Crystal; Case; Theory; Remark; Result
amorphous SiO2 with 4.1 OH per nm²; "reaction O-[C4H12NSi]* + Hf(NMe2)4 → O-Hf(NMe2)3* + [C4H12NSi]NMe2 (Hf(NMe2)4 = tetrakis(dimethylamido)hafnium) at a full inhibitor layer of bis(dimethylamino)dimethylsilane (bound by SiMe2(NMe2)2 + H* → SiC4H12N* + C2H7N; 2.1 per nm²), 1.45 nm² cell, gas at 10 Pa"; transition-state theory on HSE06-D3(BJ)//r2SCAN+rVV10; "not checked against measurements; one patch of a glass that a learned potential made; the slab has a lower form; with estimated vibrations"; "log10 of the net turnover frequency in s⁻¹ at 150 °C, neglecting competing reactions -22.5; log10 of the net turnover frequency in s⁻¹ at 250 °C, neglecting competing reactions -19.0; log10 of the net turnover frequency in s⁻¹ at 350 °C, neglecting competing reactions -16.6"
bare Ru(0001); "reaction Ru(EtCp)2 → C14H17Ru* + H* (by C-H scission; Ru(EtCp)2 = bis(ethylcyclopentadienyl)ruthenium) at a full inhibitor layer of butylphosphonic acid (bound by BuPO3H2 → PC4H10O3* + ½ H2; 5.7 per nm²), 1.57 nm² cell, gas at 10 Pa"; transition-state theory on rev-vdW-DF2//r2SCAN+rVV10; "not checked against measurements; a structure isn't fully relaxed; a surface atom is drawn up, over an unknown barrier; from a constrained structure, not a true saddle; the final products' energy is unknown; the reference layer relaxed to a lower form; with estimated vibrations"; "log10 of the net turnover frequency in s⁻¹ at 150 °C, neglecting competing reactions -90.1; log10 of the net turnover frequency in s⁻¹ at 250 °C, neglecting competing reactions -73.2; log10 of the net turnover frequency in s⁻¹ at 350 °C, neglecting competing reactions -61.7"
amorphous Si3N4 film surface with NH2 and NH site densities of 4.3 and 4.3 nm⁻², respectively; "reaction N-H* + Ru(EtCp)(dmpd) → N-Ru(dmpd)* + EtCpH (Ru(EtCp)(dmpd) = (2,4-dimethylpentadienyl)(ethylcyclopentadienyl)ruthenium) at a full inhibitor layer of acetic acid (bound by AcOH + NH2* → C2H3O2* + NH3; 4.3 per nm²), 1.16 nm² supercell, gas pressure 10 Pa"; transition-state theory on optB88-vdW//r2SCAN+rVV10; "not checked against measurements; a spectator ligand has slipped on or left its metal; its edge-sharing tetrahedra may be unusually reactive; one patch of a glass that a learned potential made; the slab has a lower form; with estimated vibrations"; "log10 of the net turnover frequency in s⁻¹ at 150 °C, neglecting competing reactions -28.1; log10 of the net turnover frequency in s⁻¹ at 250 °C, neglecting competing reactions -23.2; log10 of the net turnover frequency in s⁻¹ at 350 °C, neglecting competing reactions -19.9"
bare W(110); "reaction SiH(NMe2)3 → SiH(NMe2)2* + NMe2* (SiH(NMe2)3 = tris(dimethylamino)silane) at a full inhibitor layer of (dimethylamino)trimethylsilane (bound by SiMe3(NMe2) → SiC5H14N* + ½ H2; 2.0 per nm²), 1.48 nm² cell, gas at 10 Pa"; transition-state theory on r2SCAN+rVV10; "not checked against measurements; an unconfirmed saddle; other bonds change too; the inhibitors move aside, over an unknown barrier; the product can fall back, so it assumes a further step that takes 1 s; with estimated vibrations"; "log10 of the net turnover frequency in s⁻¹ at 150 °C, neglecting competing reactions -23.6; log10 of the net turnover frequency in s⁻¹ at 250 °C, neglecting competing reactions -22.4; log10 of the net turnover frequency in s⁻¹ at 350 °C, neglecting competing reactions -21.5"
amorphous Al2O3 with 7.2 OH/nm²; "reaction O-H* + GaMe3 → O-GaMe2* + CH4 (GaMe3 = trimethylgallium) at a full inhibitor layer of (dimethylamino)trimethylsilane (bound by SiMe3(NMe2) + H* → SiC3H9* + C2H7N; 2.7 per nm²), 1.11 nm² supercell, gas pressure 10 Pa"; transition-state theory on rev-vdW-DF2//r2SCAN+rVV10; "not checked against measurements; one patch of a glass that a learned potential made; the slab has a lower form; with estimated vibrations"; "log10 of the net turnover frequency in s⁻¹ at 150 °C, neglecting competing reactions -7.5; log10 of the net turnover frequency in s⁻¹ at 250 °C, neglecting competing reactions -6.5; log10 of the net turnover frequency in s⁻¹ at 350 °C, neglecting competing reactions -5.7"
clean Cu(111); "reaction [C4H9S]* + Zr(NMe2)4 → NMe2* + [C4H9S]Zr(NMe2)3 (Zr(NMe2)4 = tetrakis(dimethylamido)zirconium) at a full inhibitor layer of butanethiol (bound by BuSH → C4H9S* + ½ H2; 6.1 per nm²), less one molecule per cell,, 1.48 nm² supercell, gas pressure 10 Pa"; transition-state theory on optB88-vdW//r2SCAN+rVV10; "not checked against measurements; a higher saddle may lie on the way; a surface atom is drawn up, over an unknown barrier; an inhibitor lifts off the surface, over an unknown barrier; from a constrained structure, not a true saddle; the separated products may be too high; the true top may be higher; with estimated vibrations"; "log10 of the net turnover frequency in s⁻¹ at 150 °C, neglecting competing reactions -21.4; log10 of the net turnover frequency in s⁻¹ at 250 °C, neglecting competing reactions -18.2; log10 of the net turnover frequency in s⁻¹ at 350 °C, neglecting competing reactions -16.0"
bare TiN(100); "reaction MoO2Cl2 → MoO2Cl* + Cl* at a full inhibitor layer of HCOOH (bound by HCOOH → CHO2* + ½ H2; 5.6 per nm²), less one molecule per cell,, 1.78 nm² cell, gas at 10 Pa"; transition-state theory on rev-vdW-DF2//r2SCAN+rVV10; "not checked against measurements; from a constrained structure, not a true saddle; the product can fall back, so it assumes a further step that takes 1 s; with estimated vibrations"; "log10 of the net turnover frequency in s⁻¹ at 250 °C, neglecting competing reactions 1.0; log10 of the net turnover frequency in s⁻¹ at 400 °C, neglecting competing reactions -2.3; log10 of the net turnover frequency in s⁻¹ at 550 °C, neglecting competing reactions -4.4"
amorphous HfO2 with 6.7 OH/nm²; "reaction O-H* + Ru(tmm)(CO)3 → O-Ru(CO)3(tmm·H)* (Ru(tmm)(CO)3 = tricarbonyl(trimethylenemethane)ruthenium) at a full inhibitor layer of acetylacetone (enol) (bound by Hacac + OH* → C5H7O2* + H2O; 3.3 per nm²), 1.19 nm² supercell, gas pressure 10 Pa"; transition-state theory on ωB97M-V//r2SCAN+rVV10; "not checked against measurements; a higher saddle may lie on the way; a surface atom is drawn up, over an unknown barrier; an unconfirmed saddle; one patch of a glass that a learned potential made; the product can fall back, so it assumes a further step that takes 1 s; with estimated vibrations"; "log10 of the net turnover frequency in s⁻¹ at 150 °C, neglecting competing reactions -41.9; log10 of the net turnover frequency in s⁻¹ at 250 °C, neglecting competing reactions -36.7; log10 of the net turnover frequency in s⁻¹ at 350 °C, neglecting competing reactions -33.1"